α-GaN, (Si_Ga–v_Ga) defect complex, charge +1, spin 3/2, about C1 symmetry, nucleus: Ga with 4 N at 1.92 to 1.98 Å, 5.16 Å from the atom with the most spin / DD-PBE0 on HSE06 geometries (remark: a state with opposed spins is lower; the ground state is unsure; the isotropic part lacks core polarization) / isotropic ⁶⁹Ga hyperfine coupling a -36.3 MHz / axial ⁶⁹Ga hyperfine coupling b (A∥ = a + 2b) -0.43 MHz
beta-Ga2O3 in C2/m, Co on Ga's site, charge -1, spin 3/2, on the Ga site with 6 O at a mean 2.00 Å, about Cs symmetry, nucleus: Ga with 6 O at 1.89 to 2.12 Å, 3.02 Å from the atom with the most spin, mean of 2 alike / DFT-HSE06 (remark: the isotropic part lacks core polarization) / isotropic ⁶⁹Ga hyperfine coupling a -5.03 MHz / axial ⁶⁹Ga hyperfine coupling b (A∥ = a + 2b) 0.58 MHz